Calculated properties

compound  symmetry  case  theory  volume [Å^3/atom]
Bi$_2$InS$_4$I  C2/m, monoclinic  (001) plane strained biaxially by +1.5%  GGA-PBEsol  27.2
CsCrTe2  R3m  +1% biaxial strain in the (0001) plane  WC  31.4
Ag$_3$Mn$_3$VSe$_8$ (silver manganese vanadium selenide)  R$\bar{3}$m, rhombohedral  -  GGA-PBEsol  19.8
La$_8$Sc$_2$Sb$_2$SeS$_3$  C2/m, monoclinic  -  GGA-PBEsol  28.4